Computed values

* HfNbN2 (Pmmn), (001) surface, 10.5 Å film: optB88-vdW (remark: doubtful: it includes the strain energy of another functional's geometry) surface energy 2.48 J/m²
* magnesium zinc cadmium oxide MgZnCd2O4 (No. 38): DFT-LDA hole mass (harmonic mean over directions) 0.255 m_e